Formula & Case & Method & Remark & E_segr vs interstitial solute in bulk CuAl₂ (<0 = bound) [eV] \\
\hline
interstitial N at the metastable form of the Σ5 (310)[001] symmetric tilt grain boundary in θ-CuAl2 & preferred interstitial site, areal solute density 1/0.91 nm⁻² & DFT (r2SCAN) & not checked against measurements; a lower structure may exist & -0.52 \\